With r2SCAN+rVV10 shifted to the HSE06 gap, we obtain for ScBr2Cl (C2/m) a refractive index at long wavelengths of 1.93, an electronic permittivity of 3.73, a refractive index at 589 nm of 1.99, a birefringence at long wavelengths of 0.075, a birefringence at 589 nm of 0.090 and a Abbe number of 21.
With r2SCAN shifted to the HSE06 gap, we obtain for Li2PaSe3 (No. 71) a refractive index at long wavelengths of 2.40, an electronic permittivity of 5.74, a refractive index at 589 nm of 2.57, a birefringence at long wavelengths of 0.120, a birefringence at 589 nm of 0.157 and an onset of direct absorption at 1 per μm of 2.16 eV.
With r2SCAN+rVV10 shifted to the HSE06 gap, we obtain for BaMgZn2Br8 (P-3) a refractive index at long wavelengths of 1.91, an electronic permittivity of 3.65, a refractive index at 589 nm of 1.95, a birefringence at long wavelengths of 0.019, a birefringence at 589 nm of 0.022 and a Abbe number of 30.
Calculations on Bi3InTe6 (Cmc21) with r2SCAN shifted to the HSE06 gap with spin–orbit coupling yield a refractive index at long wavelengths of 5.36, an electronic permittivity of 28.7, a refractive index at 589 nm of 3.61, a birefringence at long wavelengths of 0.959, a birefringence at 589 nm of 0.355 and an onset of direct absorption at 1 per μm of 0.47 eV.
With r2SCAN+rVV10 shifted to the HSE06 gap, we obtain for C6H7O2P (Pna21) a refractive index at long wavelengths of 1.76, an electronic permittivity of 3.09, a refractive index at 589 nm of 1.80, a birefringence at long wavelengths of 0.210, a birefringence at 589 nm of 0.238 and a Abbe number of 26.
Calculations on CaAs4 (No. 92) with r2SCAN+rVV10 shifted to the HSE06 gap yield a refractive index at long wavelengths of 3.01, an electronic permittivity of 9.09, a refractive index at 589 nm of 3.70, a birefringence at long wavelengths of 0.025, a birefringence at 589 nm of 0.029 and an onset of direct absorption at 1 per μm of 1.87 eV.
Calculations on Mg2InSbO6 (R3) with r2SCAN shifted to the HSE06 gap yield a refractive index at long wavelengths of 1.87, an electronic permittivity of 3.49, a refractive index at 589 nm of 1.90, a birefringence at long wavelengths of 0.022, a birefringence at 589 nm of 0.022 and a Abbe number of 36.
With r2SCAN shifted to the HSE06 gap, we obtain for Ba2CrH7 (No. 15) a refractive index at long wavelengths of 1.92, an electronic permittivity of 3.69, a refractive index at 589 nm of 1.98, a birefringence at long wavelengths of 0.023, a birefringence at 589 nm of 0.027 and a Abbe number of 21.